With HSE06+D3, we obtain for MgSnSb2 (I-42d) a magnetization M of 0.00 μ_B/atom. With DFT-HSE06, we obtain for Ba3SrO4 (I4/mmm) a magnetization M of 0.00 μ_B/atom. Calculations on CdAs (Pbca) with DFT-r2SCAN yield a magnetization M of 0.00 μ_B/atom. With r2SCAN+rVV10, we obtain for 1T'-TaTe2 (C2/m) a magnetization M of 0.00 μ_B/atom. Calculations on MgSi2B2O8 (Pnma) with DFT-r2SCAN yield a magnetization M of 0.00 μ_B/atom. With DFT-r2SCAN, we obtain for BeZr6Cl12 (R-3) a magnetization M of 0.00 μ_B/atom. With DFT-r2SCAN, we obtain for Pt3WO6 (R-3) a magnetization M of 0.00 μ_B/atom. With r2SCANh, we obtain for TiVO3 (R-3) a magnetization M of 0.00 μ_B/atom. With rev-vdW-DF2, we obtain for Sr2Te5Cl2 (Cmcm) a magnetization M of 0.00 μ_B/atom. With r2SCAN+rVV10, we obtain for ZnGa2GeAs4 (I-4) a magnetization M of 0.00 μ_B/atom. With r2SCAN+U, we obtain for FeVO4-I a magnetization M of 0.00 μ_B/atom. Calculations on CuGaSi2As4 (I-4) with DFT-HSE06 yield a magnetization M of 0.00 μ_B/atom.